rVV10 run on Mg₂B in P3̄m1, no. 164, (112̄0) surface, thickness t = 6.3 Å finished: E_vac − E_F = 3.8 eV
r2SCAN+SOC run on TiAgCu4 in F-43m, neutral Ag-on-Cu antisite, 24-atom cell, from the pure elements finished: E_form = 0.8 eV